DFT results

Calculations on orthorhombic PCl3 (Pnma, no. 62) with r2SCAN+D4 yield a mean atomic volume of 28.3 Å^3/atom. With DFT (PBE), we obtain for monoclinic (S4)(PF6)2 (C2/m, no. 12) (compare: mixture) a DFT-PBE atomic volume of 19.32 Å^3/atom and a ΔEf (PBE) of -1.942 eV atom⁻¹. Calculations on rhombohedral PbOs2O6 (R-3m, no. 166) with r2SCAN meta-GGA yield a total magnetic moment per atom of 0.00 Bohr magnetons per atom. With r2SCAN meta-GGA, we obtain for Sc3TiCo2 (Fd-3m) a total magnetic moment per atom of 0.00 Bohr magnetons per atom. Calculations on rhombohedral Ag3TeO3 (R-3, no. 148) with HSE06 hybrid DFT yield a calculated band gap Eg of 3.19 eV. With r2SCAN+rVV10, we obtain for cubic Ba4Al4Sn19 (I-43m, no. 217) an enthalpy of formation of -0.27 eV atom⁻¹. Calculations on hexagonal ScPtGa (P-62m, no. 189) with r2SCAN meta-GGA yield a modulus of rigidity (G) of 46 GPa and a Young modulus of 125 GPa. With PBE force theorem, Monte Carlo, we obtain for orthorhombic MnFePt2 (Pmmm, no. 47) (transition: Néel) a Néel temperature from the magnetic force theorem of 947 K. Calculations on trigonal YbCd2Sb2 (P-3m1, no. 164) with r2SCAN meta-GGA yield a mass per unit volume of 7.49 g/cm³, an energy above the convex hull of competing phases of -61 meV per atom, an atomisation energy per atom of 2.41 eV atom⁻¹ and an electronic density of states at the Fermi level N(EF) of 0.17 per eV per atom. With optB86b-vdW, we obtain for tetragonal YOCl (I4/mmm, no. 139) a calculated minimum vertical gap of the isolated monolayer minus its band gap of 0.02 eV, an ionisation energy of a free-standing layer of 7.37 eV, a ΔE_vac across an isolated layer of 0.00 eV, a calculated band gap increase from bulk to freestanding monolayer of 0.22 eV and a net magnetic moment per unit area of a freestanding monolayer of 0 μB per nm². Calculations on rhombohedral Gd2HfOs6 (R-3m, no. 166) with r2SCAN meta-GGA yield an enthalpy of formation of -0.29 eV atom⁻¹. Calculations on tetragonal AcIr2P2 (P4/nmm, no. 129) with r2SCAN meta-GGA yield an enthalpy of formation of -1.02 eV atom⁻¹.